First-principles data

Formula & Symmetry & Theory & Curie Weiss temperature [K] \\
\hline
CaAg$_{2}$AlF$_{8}$ & P2/m & r²SCAN & 351 \\
TlNiP$_{3}$O$_{9}$ & R3 & r²SCAN+U & -0.38 \\
Sr2NiRhO6 & P21/c & r²SCAN+U & 52 \\
Zn$_{2}$FeV$_{3}$O$_{8}$ & R$\bar{3}$m & r²SCAN & -266 \\
NiPtTeO$_{6}$ & P4$_{2}$nm & r²SCAN+U & -59 \\
KTl$_{2}$CrCl$_{6}$ & P2$_{1}$/c & r²SCAN+U+rVV10 & 0.78 \\
KGdCl$_{4}$ & P$\bar{1}$ & r²SCAN+rVV10 & -0.19 \\
AcMo$_{3}$(BO$_{3}$)$_{4}$ & R32 & r²SCAN+U & -79 \\
LaMnSbO & P4/nmm & r²SCAN & -2070 \\
Cs$_{2}$VI$_{6}$ & R$\bar{3}$m & r²SCAN & 58 \\
Mn3Si2Se6 & P-31c & r²SCAN & -265 \\
NaFe3Br9 & Cc & r²SCAN+U+rVV10 & -148 \\
YScMg$_{2}$ & P4/mmm & r²SCAN & 16 \\
NiPa$_{2}$O$_{6}$ & Pnnm & r²SCAN+U & -4.6 \\
CsK$_{2}$CrO$_{4}$ & I$\bar{4}$2m & r²SCAN+U & -0.48 \\
C18H6Mn3O12 & P21/c & r²SCAN+rVV10 & -73 \\
C7H11MnN2O4P & P21 & r²SCAN+rVV10 & -5.7 \\
hocartite (Ag$_{2}$FeSnS$_{4}$) & - & r²SCAN & -71 \\
AgCd(SO4)2 & C2/m & r²SCAN & -104 \\
Sr$_{2}$PtN$_{2}$ & I4/mmm & r²SCAN & -409 \\
Gd$_{4}$Se$_{3}$S$_{4}$ & C2/m & r²SCAN+rVV10 & -20 \\
CaFeSnF$_{6}$ & P4$_{2}$nm & r²SCAN+U & -0.35 \\
gadolinium pyrosilicate & P2$_{1}$/c & r²SCAN & -9.7 \\
Sr$_{3}$Mn$_{2}$Cu$_{2}$Sb$_{4}$ & P$\bar{3}$m1 & r²SCAN & -1170 \\
ordered Sr$_{0.5}$Ca$_{0.5}$RuO$_{4}$ & P$\bar{3}$m1 & r²SCAN & -41 \\
Sr$_{2}$MnZrO$_{6}$ & Fm$\bar{3}$m & r²SCAN+U & -100 \\
MgFe2O4 & Fd-3m & r²SCAN+U & 22 \\
Na$_{2}$Cu$_{2}$Si$_{4}$O$_{11}$·2H$_{2}$O & P$\bar{1}$ & r²SCAN+U & -33 \\
Rb$_{3}$Zn$_{2}$NiF$_{9}$ & P$\bar{3}$m1 & r²SCAN+U & -9.5 \\
GdSbAt$_{6}$ & C2 & r²SCAN+rVV10 & -1.2 \\
GaV2S4 & Imm2 & r²SCAN & -173 \\
rubidium hexafluorotungstate(V) & P$\bar{1}$ & r²SCAN+U & -0.31 \\